Calculated properties

Task: estimate the hybrid DFT (HSE06) result for Cu replacing Si (CuSi) in 4H-SiC (P63mc) (4H polytype, charge +1, spin 1, on the hexagonal site of Si, about C1 symmetry, nucleus: Si with 4 C at 1.86 to 1.89 Å, 1.86 Å from the atom with the most spin) (remark: rough, as it's sensitive to the k-mesh; the isotropic part lacks core polarization).
Answer: isotropic ²⁹Si hyperfine parameter A_iso 9.03 MHz and A_dip(²⁹Si) (A∥ = A_iso + 2A_dip) -0.62 MHz

Q: What does hybrid DFT (HSE06) give for the Zn–Al complex (ZnSi–AlSi) in Si (charge 0, spin 1/2, about Cs symmetry, nucleus: Si with 4 Si at 2.35 to 2.36 Å, 2.35 Å from the atom with the most spin, mean of 2 alike) (remark: the cell is far too small for this state; the isotropic part lacks core polarization)?
A: The isotropic ²⁹Si hyperfine parameter A_iso is -0.16 MHz and the A_dip(²⁹Si) (A∥ = A_iso + 2A_dip) is -4.03 MHz.

Q: What does DD-PBE0 on HSE06 geometries give for Ag replacing Si (AgSi) in low quartz (SiO2) (charge 0, spin 1/2, about C2 symmetry, nucleus: Si with 4 O at 1.61 to 1.65 Å, 1.65 Å from the atom with the most spin, mean of 2 alike) (remark: HSE06, which gave the structure, may spread the hole too far; the isotropic part lacks core polarization)?
A: The isotropic ²⁹Si hyperfine parameter A_iso is 25.8 MHz and the A_dip(²⁹Si) (A∥ = A_iso + 2A_dip) is -1.66 MHz.

Task: estimate the DD-PBE0 on HSE06 geometries result for Y on Si's site in β-Si3N4 (P63/m) (charge -2, spin 1/2, about Cs symmetry, nucleus: Si with 4 N at 1.71 to 1.74 Å, 4.63 Å from the atom with the most spin) (remark: this charge is never the stable one; the isotropic part lacks core polarization).
Answer: isotropic ²⁹Si hyperfine parameter A_iso -98.6 MHz and A_dip(²⁹Si) (A∥ = A_iso + 2A_dip) -5.05 MHz

Q: What does DD-PBE0 on HSE06 geometries give for a vacancy of Si in zinc-blende SiGe (F-43m) (an ordered alloy, charge +1, spin 1/2, about C3v symmetry, nucleus: Si with 4 Ge at 2.40 to 2.41 Å, 2.41 Å from the atom with the most spin, mean of 3 alike) (remark: sensitive to the k-mesh; the isotropic part lacks core polarization)?
A: The isotropic ²⁹Si hyperfine parameter A_iso is -9.93 MHz and the A_dip(²⁹Si) (A∥ = A_iso + 2A_dip) is -4.11 MHz.